Simulation summary

[PBEsol] fluorite-type PtSn2(111) surface (Fm-3m), d_slab = 7.4 Å: γ_surf = 0.65 J/m2